Calculated properties

Zn₃BeSe₄ [No. 121] / DFT-r2SCAN / zinc 3d occupation number per atom 10 / DOS-weighted average of E − E_VBM over occupied Zn 3d states -6.39 eV / selenium 4p occupation number per atom 5.0 / DOS-weighted average of E − E_VBM over occupied Se 4p states -2.55 eV
Th₂Al₇ [No. 55] / DFT-r2SCAN / thorium 6d occupation number per atom 3.1 / band center ε_6d − EF of occupied Th states -2.40 eV / thorium 5f occupation number per atom 0.5 / band center ε_5f − EF of occupied Th states -1.44 eV / aluminum 3p occupation number per atom 2.0 / band center ε_3p − EF of occupied Al states -3.24 eV
CeOCl [No. 129] / r2SCAN+U / cerium 5d occupation number per atom 1.2 / DOS-weighted average of E − E_VBM over occupied Ce 5d states -4.69 eV / cerium 4f occupation number per atom 1.2 / DOS-weighted average of E − E_VBM over occupied Ce 4f states -0.48 eV / oxygen 2p occupation number per atom 4.7 / DOS-weighted average of E − E_VBM over occupied O 2p states -3.94 eV
K₂USnO₆ [No. 225] / DFT-r2SCAN / potassium 3p occupation number per atom 6.0 / DOS-weighted average of E − E_VBM over occupied K 3p states -11.28 eV / uranium 6d occupation number per atom 1.8 / DOS-weighted average of E − E_VBM over occupied U 6d states -2.83 eV / uranium 5f occupation number per atom 2.5 / DOS-weighted average of E − E_VBM over occupied U 5f states -1.82 eV
K2HgZn2Br6 [P-1] / r2SCAN+rVV10 / bromine 4p occupation number per atom 5.7 / DOS-weighted average of E − E_VBM over occupied Br 4p states -2.06 eV
AgIn6Ga2 [C2/m] / DFT-r2SCAN / silver 4d occupation number per atom 9.7 / band center ε_4d − EF of occupied Ag states -5.35 eV / indium 5s occupation number per atom 1.3 / band center ε_5s − EF of occupied In states -4.60 eV / indium 5p occupation number per atom 1.7 / band center ε_5p − EF of occupied In states -3.64 eV
BaMgPd₂Zn₂ [No. 164] / DFT-r2SCAN / barium 5p occupation number per atom 6.0 / band center ε_5p − EF of occupied Ba states -13.75 eV / palladium 4d occupation number per atom 9.7 / band center ε_4d − EF of occupied Pd states -2.97 eV / zinc 3d occupation number per atom 10 / band center ε_3d − EF of occupied Zn states -7.28 eV
RbCdBr₂F [No. 11] / r2SCAN+rVV10 / fluorine 2p occupation number per atom 5.8 / DOS-weighted average of E − E_VBM over occupied F 2p states -1.94 eV
CsLiSeO₃·2H₂O [No. 8] / DFT-r2SCAN / oxygen 2p occupation number per atom 5.0 / DOS-weighted average of E − E_VBM over occupied O 2p states -2.85 eV
Mg8Pt2In [C2/m] / DFT-r2SCAN / platinum 5d occupation number per atom 9.6 / band center ε_5d − EF of occupied Pt states -3.58 eV / indium 5s occupation number per atom 1.7 / band center ε_5s − EF of occupied In states -5.58 eV / indium 5p occupation number per atom 3.7 / band center ε_5p − EF of occupied In states -2.24 eV
TaNb₂Mn [No. 139] / DFT-r2SCAN / tantalum 5d occupation number per atom 3.9 / band center ε_5d − EF of occupied Ta states -2.19 eV / niobium 4d occupation number per atom 4.3 / band center ε_4d − EF of occupied Nb states -2.07 eV / manganese 3d occupation number per atom 5.9 / band center ε_3d − EF of occupied Mn states -1.71 eV
Sr₂PtGa₃ [No. 69] / DFT-r2SCAN / platinum 5d occupation number per atom 9.2 / band center ε_5d − EF of occupied Pt states -3.01 eV / gallium 4s occupation number per atom 1.3 / band center ε_4s − EF of occupied Ga states -6.32 eV / gallium 4p occupation number per atom 2.5 / band center ε_4p − EF of occupied Ga states -2.23 eV